Computed values

With r2SCAN, we obtain for the (110) surface of Fe6PtPdNi2 (space group P4mm) (7.5 Å film) a DOS within ~0.2 eV of E$_F$ of 0.665 states/eV per atom, a spin polarisation near the Fermi level of -60.24 % and a maximum local spin moment of 3.370 μ_B.

With HSE06, we obtain for Au$_3$Bi$_2$In$_2$(0 0 1) surface (space group No. 12) (d$_{slab}$ = 11.5 Å) a DOS within ~0.2 eV of E$_F$ of 0.300 states/eV per atom.

With SCAN+rVV10, we obtain for a film with its surfaces parallel to the (110) planes of In$_4$Ti$_5$ (thickness: approx. 7 Å) a DOS within ~0.2 eV of E$_F$ of 1.142 states/eV per atom.

Calculations on Nb$_2$Si$_2$V(1 0 0) surface (space group No. 127) (d$_{slab}$ = 13.0 Å) with rev-vdW-DF2 yield a DOS within ~0.2 eV of E$_F$ of 0.737 states/eV per atom.

With r2SCAN, we obtain for Ra2AuO3 (space group Immm) a DOS within ~0.2 eV of E$_F$ of 0.072 states/eV per atom.

Calculations on the (010) surface of AuCuSn3 (space group P-1) (13.8 Å film) with PBEsol yield a DOS within ~0.2 eV of E$_F$ of 0.453 states/eV per atom.

Calculations on a film with its surfaces parallel to the (10$\bar{1}$0) planes of AlSr (about 12 Å thick, with indium in place of the outermost aluminum) with TM yield a DOS within ~0.2 eV of E$_F$ of 0.987 states/eV per atom.

Calculations on Sc2Pd2Sn (space group R-3m) with rMS-RPBEl yield a DOS within ~0.2 eV of E$_F$ of 0.229 states/eV per atom.

With r2SCAN+rVV10, we obtain for RuTi$_3$(0 1 0) surface (space group No. 71) (d$_{slab}$ = 6.7 Å) a DOS within ~0.2 eV of E$_F$ of 1.310 states/eV per atom.

With HSE06, we obtain for C$_2$MoV(10$\bar{1}$0) surface (space group No. 164) (d$_{slab}$ = 12.4 Å) a DOS within ~0.2 eV of E$_F$ of 0.433 states/eV per atom.

With PBEsol, we obtain for AsHf$_2$NiP(10$\bar{1}$0) surface (space group No. 194) (d$_{slab}$ = 6.5 Å) a DOS within ~0.2 eV of E$_F$ of 0.361 states/eV per atom.

With HSE06, we obtain for ordered Ge$_{2.5}$Si$_{1.5}$C (space group No. 44) a DOS within ~0.2 eV of E$_F$ of 0.054 states/eV per atom.

With r2SCAN+D3(BJ)-ATM, we obtain for AgGaSc(1 0 0) surface (space group No. 71) (d$_{slab}$ = 4.5 Å) a DOS within ~0.2 eV of E$_F$ of 0.888 states/eV per atom.

With mBEEF, we obtain for Ag$_5$BaZn$_2$ (space group No. 71) a DOS within ~0.2 eV of E$_F$ of 0.404 states/eV per atom.

With r2SCAN, we obtain for Ca$_4$InPd(0 0 1) surface (space group No. 15) (d$_{slab}$ = 5.6 Å) a DOS within ~0.2 eV of E$_F$ of 0.659 states/eV per atom.

With r2SCAN+SOC, we obtain for AgInSrZn$_2$(1 0 0) surface (space group No. 44) (d$_{slab}$ = 6.5 Å) a DOS within ~0.2 eV of E$_F$ of 0.476 states/eV per atom.

Calculations on La$_3$NiRh$_2$Sn$_3$(10$\bar{1}$0) surface (space group No. 189) (d$_{slab}$ = 12.9 Å) with LDA yield a DOS within ~0.2 eV of E$_F$ of 0.611 states/eV per atom.

With PBEsol, we obtain for the (010) surface of NiTi (space group Pnma) (6.1 Å film) a DOS within ~0.2 eV of E$_F$ of 1.296 states/eV per atom.

With r2SCAN, we obtain for CrIr$_2$Rh(1 0 0) surface (space group No. 40) (d$_{slab}$ = 8.5 Å) a DOS within ~0.2 eV of E$_F$ of 1.026 states/eV per atom, a spin polarisation near the Fermi level of 25.54 % and a maximum local spin moment of 3.142 μ_B.

Calculations on Ag$_2$BaPd(10$\bar{1}$0) surface (space group No. 166) (d$_{slab}$ = 8.0 Å) with r2SCAN yield a DOS within ~0.2 eV of E$_F$ of 0.350 states/eV per atom.

With r2SCAN+rVV10, we obtain for AlAuHfNi(10$\bar{1}$0) surface (space group No. 164) (d$_{slab}$ = 11.0 Å) a DOS within ~0.2 eV of E$_F$ of 0.579 states/eV per atom.

With optB88-vdW, we obtain for BaIn$_3$Sr$_2$(1 0 1) surface (space group No. 123) (d$_{slab}$ = 7.7 Å) a DOS within ~0.2 eV of E$_F$ of 0.637 states/eV per atom.

Calculations on CoMg$_2$Sn(11$\bar{2}$0) surface (space group No. 194) (d$_{slab}$ = 8.8 Å) with N12 yield a DOS within ~0.2 eV of E$_F$ of 0.803 states/eV per atom.

Calculations on B$_3$Ir (space group No. 187) with r2SCAN yield a DOS within ~0.2 eV of E$_F$ of 0.366 states/eV per atom and a mean carrier speed at the Fermi energy of 6.234 10⁵ m/s.